Calculated properties

At the PBEsol level, ordered MgS0.5Se0.5 (P3m1) shows a lowest optical phonon at the zone centre (negative if imaginary) of 69.46 cm⁻¹.

At the PET-OMAD-S (machine-learned potential) level, 2H-germanium (+3% shear strain between [1-100] and [0001]) shows a lowest optical phonon at the zone centre (negative if imaginary) of 54.90 cm⁻¹.

At the PET-OMAD-S (machine-learned potential) level, Ag2CuIn (Pmn21) shows a lowest optical phonon at the zone centre (negative if imaginary) of 56.08 cm⁻¹.

According to SevenNet-l3i5 (machine-learned potential), Pd4GePb (P-6m2) has a lowest optical phonon at the zone centre (negative if imaginary) of 12.22 cm⁻¹.

According to PET-MAD-S 1.6 (machine-learned potential), ordered ZnSe0.5Te0.5 (P3m1) has a lowest optical phonon at the zone centre (negative if imaginary) of 51.00 cm⁻¹.

At the MACE-MPA-0 (machine-learned potential) level, Nb2IrNiSi2 (R-3m) shows a lowest optical phonon at the zone centre (negative if imaginary) of 83.65 cm⁻¹.

According to PET-MAD-S 1.6 (machine-learned potential), Ga5AlN6 (Cm) has a lowest optical phonon at the zone centre (negative if imaginary) of 125.7 cm⁻¹.

At the MACE-MPA-0+D3(BJ) (machine-learned potential) level, In4Ga2P3Sb3 (Cm) shows a lowest optical phonon at the zone centre (negative if imaginary) of 35.97 cm⁻¹.

According to PBE+D3(BJ), ordered W0.5Mo0.5S2 (Pm) (+0.5% biaxial strain in the (001) plane) has a lowest optical phonon at the zone centre (negative if imaginary) of 147.2 cm⁻¹, a mean electronic relative permittivity of 12.49 and a long-wavelength refractive index (mean over directions) of 3.534.

According to PET-OMat-S+D3(BJ) (machine-learned potential), Cd2ZnSeTe2 (P3m1) has a lowest optical phonon at the zone centre (negative if imaginary) of 22.58 cm⁻¹.

At the PET-OMat-S (machine-learned potential) level, LaTeCl (P4/nmm) (-3.6% uniaxial strain along [110]) shows a lowest optical phonon at the zone centre (negative if imaginary) of 57.00 cm⁻¹.

According to EAM (force field), NiW (R-3m) has a lowest optical phonon at the zone centre (negative if imaginary) of 101.6 cm⁻¹.

According to r²SCAN, NiCuAl2 (P4/mmm) has a lowest optical phonon at the zone centre (negative if imaginary) of 156.8 cm⁻¹.

At the rVV10 level, alpha′-Ag3In (Pm-3m) shows a lowest optical phonon at the zone centre (negative if imaginary) of 84.94 cm⁻¹.

According to LDA, GaAlNP (P3m1) (+2% biaxial strain in the (0001) plane, other dimensions held) has a lowest optical phonon at the zone centre (negative if imaginary) of 118.7 cm⁻¹.

According to PBE, rutile vanadium(IV) oxide has a lowest optical phonon at the zone centre (negative if imaginary) of -253.2 cm⁻¹.